| Formula | Symmetry | Case | Method | Remark | Result |
|---|---|---|---|---|---|
| amorphous porous organosilicate (SiCOH) with a 2:3 molar ratio of methyl groups to silicon (Si₂₇C₁₈O₄₅H₅₄ structural model) | - | one NO molecule | transition-state theory on r2SCAN on r2SCAN+rVV10 geometries | not checked against measurements; the glass is a bond-switching model; the search can miss sites where the gas takes an electron or reacts; uncertain by an order of magnitude or more; a real film may be far more permeable; in some cells the top is approximate, as no saddle converged, or a lower path may be missing | 5-cell median of log₁₀ permeability at 25 °C in the dilute limit, with permeability in mol·m/(m²·s·Pa) -13.0; 5-cell median of log₁₀ permeability at 200 °C in the dilute limit, with permeability in mol·m/(m²·s·Pa) -12.9; 5-cell median of log₁₀ permeability at 400 °C in the dilute limit, with permeability in mol·m/(m²·s·Pa) -12.9 |
| ruthenium (Ru) | P6₃/mmc | interstitial-interstitial C–N complex, pair at 4.29 Å in a cell of 96 lattice sites, no bridging host atoms, 6 Ru in the first shell of C, 6 in that of N | PBEsol on rescaled r2SCAN geometries | not checked against measurements; may not be converged with the k-mesh | binding energy (positive for attraction) 0.017 eV |
| platinum (Pt) | Fm3̄m | Pt-site La at the energy barrier top for 1/6[112̄] shear on (111) | DFT-r2SCAN | - | Bader charge of La at the site nearest the fault plane 1.50 e; dNN(La), site closest to fault plane 2.849 Å; lanthanum Bader net charge away from the fault (bulk-like site) 1.48 e; distance between La and its closest neighboring atom, far from the fault 2.847 Å; V_rel (far from the fault) 13.1 Å3 |
| the reaction H2* → 2 H* on Si-terminated PtSi(011) (axes b < a < c) precovered with 5.1 CH3 per nm² | - | 1.58 nm² cell | rev-vdW-DF2 | this method missed its lab check on clean surfaces' barriers | activation energy from the adsorbed reactant 0.77 eV; ETS − E(separately adsorbed products) 0.63 eV; transition-state energy referenced to the vapor-phase reactant 0.72 eV; transition-state destabilisation relative to the clean surface, both energies referenced to the gas (positive = less stable) 0.35 eV |
| zinc-blende InP | F-43m | Se on P's site, charge +1, atom: In with 3 P at 2.53 Å and 1 Se at 2.72 Å, 2.7 Å from the defect | PBEsol ΔSCF on r2SCAN geometries | such values missed their lab check, which had only other elements; one k-point can split like atoms by about 0.3 eV | In 3d binding energy shift with respect to the pristine bulk 0.48 eV |
| bond scission in a free Cr(C₆H₆)(CO)₃ molecule to form Cr(C₆H₆)(CO)₂ and CO | - | - | B2GP-PLYP-D3(BJ)//ωB97X-D3(BJ) | not checked against measurements; the double hybrid and the other functionals disagree; a ground state's spin is unsure; spin-contaminated | bond dissociation energy at 0 K 3.61 eV |
| solid Cu(C4H2Cl6N3)2 (C4H2Cl6N3 has SMILES N=C(N=C([NH-])C(Cl)(Cl)Cl)C(Cl)(Cl)Cl) | - | molecular crystal, space group P-1, 1 formula unit per primitive cell | r2SCAN+rVV10//rev-vdW-DF2 | the same calculation in rev-vdW-DF2 missed its lab check on differences between like compounds; melting and decomposition are ignored; a very soft mode may overstate the entropy and pressure | log10 VP (Pa, 200 °C) -0.7 |
| sublimation Ag3(C10H10F7N2)3(s) → Ag3(C10H10F7N2)3(g) (C10H10F7N2 has SMILES CC(C)(C)c1cc(C(F)(F)C(F)(F)C(F)(F)F)n[n-]1) | - | ordered representation of a disordered molecular crystal, in space group P21/c, primitive cell containing 4 formula units | r2SCAN-D4//rev-vdW-DF2 | the same calculation in rev-vdW-DF2 missed its lab check on differences between like compounds | static sublimation energy without vibrational contributions 185.3 kJ/mol; sublimation enthalpy at 298 K from the static energy with a −2RT correction 180.4 kJ/mol; static sublimation energy (D4 dispersion term only) 130.3 kJ/mol |
| beta-gallium oxide | - | fluorine–magnesium complex (F_O–Mg_Ga), charge 0, on the O site with 3 Ga at 1.84 to 1.94 Å and the Ga site with 6 O at 1.94 to 2.07 Å, atom: Mg with 5 O at 1.97 to 2.11 Å and 1 F at 2.11 Å, part of the defect | DFT-r2SCAN | - | ground-state partial charge on magnesium from Bader analysis 1.69 e |
| a-InGaZnO₄ cooled at a rate of 3 × 10¹² K/s | - | nearest metal to an H on metal at an O vacancy holding one H (charge -1; with two electrons trapped on metals) | LAK ΔSCF on r2SCAN geometries | not checked against measurements; a learned potential made the glass; without the cell's charged background, about 0.2 eV higher per unit of positive charge; most sites may ionize in a larger cell; some sites include a lasting rearrangement of the glass; most sites are probably less stable than at charge +1 | Ga 2p binding energy minus its mean value in the defect-free film (averaged over 7 Ga sites) -0.20 eV; Ga 2p BE shift vs. the defect-free film's Ga mean (lowest of 7 Ga sites) -0.64 eV; Ga 2p core-level binding energy shift relative to the Ga average in the defect-free film (maximum over 7 sites where the atom is Ga) 0.14 eV |
| molybdenum (Mo) | Im3̄m | Cu_Mo + C_i defect complex, supercell of 108 sites, pair distance 3.52 Å, 2 shared host neighbours, C with 6 neighbouring Mo | PBEsol on rescaled r2SCAN geometries | not checked against measurements; the interaction reaches far, so further shells and periodic images may matter | binding energy (positive for attraction) 0.184 eV |
| the gas-phase insertion TaF5 + SiHCl → Ta(SiHClF)F4 | - | - | ωB97X-D3(BJ) | - | net atomic charge of Ta in the product from Hirshfeld population analysis 0.84 e; net atomic charge of Si in the product from Hirshfeld population analysis 0.30 e |